Computed values

Formula	Space group	Method	Remark	Formation energy [eV per atom]
CaBiSbO$_4$	C2/m, monoclinic	SevenNet-l3i5 (machine-learned potential)	-	-1.76
Rh2CoAl3	P4/mmm	MACE-MPA-0 (machine-learned potential)	-	-0.93
In2FeCo9N3	P-3m1	N12	doubtful: it includes the strain energy of another functional's geometry	-0.09
CsSnF$_3$	Pnma, orthorhombic	r2SCAN	doubtful: it includes the strain energy of another functional's geometry	-2.71
Ba$_2$PbSrO$_4$	Cmmm, orthorhombic	LDA	-	-2.54
InRhCu$_{10}$	Cm, monoclinic	r2SCAN	-	0.01
HfS$_2$Br$_2$	C2/m, monoclinic	rev-vdW-DF2	-	-1.40
Rh$_4$P$_4$SeS$_3$	R3, rhombohedral	r2SCAN	-	-0.82
Ba$_2$HfZrSn$_4$O$_{14}$	C2, monoclinic	WC	doubtful: it includes the strain energy of another functional's geometry	-2.29
CdMgHg$_2$S$_3$Se	Pm, monoclinic	optB88-vdW	doubtful: it includes the strain energy of another functional's geometry	-0.75
WRh8	I4/mmm	PET-OMAD-S (machine-learned potential)	-	-0.15
Sr5Nb3VO15	P3m1	PBEsol	-	-3.00
orthorhombic LaVO$_3$	-	HSE06	not the ground state; doubtful: it includes the strain energy of another functional's geometry	-3.25
SrCuBi	R3m	HSE06	doubtful: it includes the strain energy of another functional's geometry	-0.61
Sc$_5$Co$_2$In$_4$	Pbam, orthorhombic	PBEsol	-	-0.50
Hf$_2$NiGeSi	C2/m, monoclinic	PET-OMat-S (machine-learned potential)	-	-0.79